Simulation summary

| Formula | Space group | Functional | V/N [Å³/atom] |
|---|---|---|---|
| ordered Cd0.2Hg0.4Zn0.4Te | No. 160 | DFT (PBEsol) | 31.7 |